At the BEEF-vdW on rev-vdW-DF2 geometries level, an ordered monolayer of the thiol C7H8S (R-SH → RS* + H*, R = benzyl, H* on a surface anion) on bare rutile SnO2(110) (4.66 molecules per nm², 2 per cell) (remark: this kind of calculation missed its lab check; sensitive to the slab's thickness; such changes were mostly too negative; may be far off, as the layer closes the slab's gap) shows a coating-induced work function change Δφ from the vacuum level shift under flat-band conditions of -2.59 eV.